First-principles data

Calculations on the (10-10) surface of Nb5Si3B (space group P63/mcm) (ending in Si over Nb) with r2SCAN yield a specific surface energy of 2.33 J/m2.
Calculations on a statistically disordered mixed crystal of GaₓP₁₋ₓN (x = 0.933) (space group P6₃mc) with r2SCAN (remark: The cell didn't keep the structure that is given, since its atoms moved up to 0.9 Å from their sites, so its values are those of a distorted form; The semilocal gap was 1.04 eV narrower at other k-points than at the end members' valleys, so the gap is too wide by about that) yield an average volume per atom of 11.4 Å³ per atom.
With DD-RSH-CAM, we obtain for a Rhᵢ center in O3-NaO₂Rh (space group R3̄m) an ε(+/2+) − Ev of 0.86 eV, an Ec − ε(+/2+) of 3.50 eV, an ε(0/+) − Ev of 2.58 eV, an Ec − ε(0/+) of 1.77 eV, an ε(-/0) − Ev of 4.12 eV and an Ec − ε(-/0) of 0.24 eV.
Calculations on a (110) slab of rock-salt InTe (outermost layer a half-occupied layer of InTe, subsurface InTe) with r2SCAN+rVV10 yield an outward displacement of the outermost In atoms relative to the slab centre of -0.21 angstrom and an outward displacement of the outermost Te atoms relative to the slab centre of 0.05 angstrom.